DFT results

1. Sn substituting for Ru at the Σ5 (310)[001] symmetric tilt grain boundary in CsCl-type RuAl, substituting for Ru 1.7 Å from the boundary plane, one solute atom per 0.84 nm²: r²SCAN (remark: not checked against measurements) ΔE_seg from a substitutional site in bulk RuAl (negative = attractive) 0.28 eV